DFT results

1. intermetallic AuCu4Mg2Zn2 (space group Imm2, orthorhombic): DFT (PBEsol) energy of formation -0.1 eV/atom
2. ScNi2P2 (space group I4/mmm): r2SCAN meta-GGA energy of formation -1.0 eV/atom
3. Sc4Sb3AsO12 (space group R3m, rhombohedral): r2SCAN meta-GGA energy of formation -2.6 eV/atom
4. Sb2Ga2O4SeS (space group I4mm): MACE-MPA-0 (machine-learned potential) energy of formation -1.3 eV/atom
5. CoSr3C3N3 (space group P6_3/m, hexagonal): r²SCAN+rVV10 energy of formation -0.8 eV/atom
6. SrGe2I6 (space group C2/m): MS2 (remark: doubtful: it includes the strain energy of another functional's geometry) energy of formation -0.9 eV/atom
7. RuCu (space group P-6m2): MACE-MPA-0 (machine-learned potential) energy of formation 0.3 eV/atom
8. ordered Ba2Sr0.75Ca0.25NBi (space group I4/mmm, tetragonal): SevenNet-0 (machine-learned potential) energy of formation -0.8 eV/atom
9. niobium tungsten oxide (NbWO4) (space group I4_1md, tetragonal): r²SCAN+rVV10 energy of formation -2.5 eV/atom
10. intermetallic Ti2Ni (space group Fd-3m, cubic): DFT (PBEsol) energy of formation -0.3 eV/atom; vs measured: formation enthalpy = -80.4 kJ/mol (298 K)
11. intermetallic Ti3Cu (space group P4/mmm, tetragonal): SOGGA (remark: doubtful: it includes the strain energy of another functional's geometry) energy of formation -0.1 eV/atom
12. ScTiN (space group Pnma): DFT-LDA (remark: doubtful: it includes the strain energy of another functional's geometry) energy of formation -1.6 eV/atom
13. intermetallic Sr3Ca4 (space group I4/mmm, tetragonal): SCAN+rVV10 (remark: doubtful: it includes the strain energy of another functional's geometry) energy of formation 0.0 eV/atom
14. intermetallic Zr3Nb3Pt2 (space group R32, rhombohedral): DFT-LDA (remark: doubtful: it includes the strain energy of another functional's geometry) energy of formation -0.5 eV/atom
15. vanadium carbide (V3C2) (space group Cmcm, orthorhombic): DFT (PBEsol) energy of formation -0.6 eV/atom
16. gold gallium telluride (AuGaTe3) (space group P-1, triclinic): DFT (PBEsol) energy of formation -0.1 eV/atom
17. intermetallic Pt4Ag (space group I4/m, tetragonal): PET-OMAD-S (machine-learned potential) energy of formation 0.0 eV/atom
18. BiCa2SbSe4F2 (space group Imma, orthorhombic): mBEEF (remark: doubtful: it includes the strain energy of another functional's geometry) energy of formation -1.8 eV/atom
19. strontium sulfide (SrS6) (space group C2/c, monoclinic): DFT (PBEsol) energy of formation -0.5 eV/atom
20. intermetallic IrCoCuAl (space group F-43m, cubic): optPBE-vdW (remark: doubtful: it includes the strain energy of another functional's geometry) energy of formation -0.3 eV/atom
21. intermetallic RuPt4Pd3 (space group I4/mmm, tetragonal): r2SCAN meta-GGA energy of formation 0.0 eV/atom
22. ordered Sr0.5Ca0.5Ag2Al2 (space group Imma, orthorhombic): PET-MAD-S 1.6 (machine-learned potential) energy of formation -0.3 eV/atom
23. ordered AgGaSe0.75S1.25 (space group P1, triclinic): LAK (remark: doubtful: it includes the strain energy of another functional's geometry) energy of formation -0.7 eV/atom
24. strontium iron ruthenium oxide (SrFeRuO6) (space group P312, trigonal): r2SCAN meta-GGA energy of formation -1.7 eV/atom